When a neutral Fe vacancy in wolframite-type FeVO4 (P2/c) (24-atom cell, from the pure elements) is calculated with r²SCAN+rVV10 (remark: not the ground state; doubtful: it includes the strain energy of another functional's geometry), the E_f is 6.40 eV.

We ran HSE06 on a neutral selenium-on-sulfur antisite (SeS) in Cd₂SSe (I4̄2d) (40-atom supercell, elemental reference states) and found that its E_f is 0.05 eV.

When a neutral missing gold atom (VAu) in Mg₄Rh₂AuCu (R3̄m) (32-atom supercell, elemental reference states) is calculated with PET-OMat-S (machine-learned potential), the E_f is 1.46 eV.

When a neutral N interstitial in Ti2Pt (I4/mmm) (27-atom cell, from the pure elements) is calculated with r²SCAN (remark: doubtful), the E_f is -1.98 eV.

We ran SevenNet-l3i5 (machine-learned potential) on a neutral sulfur-on-selenium antisite (SSe) (site 2 of 4) in Ge₆SSe₄Te (P3m1) (36-atom supercell, elemental reference states) and found that its E_f is 0.04 eV.

We ran PET-OMat-S (machine-learned potential) on a neutral missing hafnium atom (VHf) (8-fold site) in Hf₅Ga₃ (P6₃/mcm) (Ga-rich case, periodic cell with 32 atoms) and found that its E_f is 1.74 eV.

When a neutral missing boron atom (VB) (site 2 of 2) in Ga₂B₃P₅ (Imm2) (30-atom supercell, elemental reference states) is calculated with MACE-MPA-0+D3(BJ) (machine-learned potential), the E_f is 1.90 eV.

We ran PBEsol on a neutral Mg vacancy (next to 1 Ga, 10 Mg and 1 Zn) in Mg14ZnGa (P-6m2) (48-atom cell, from the pure elements) (remark: doubtful) and found that its E_f is 0.64 eV.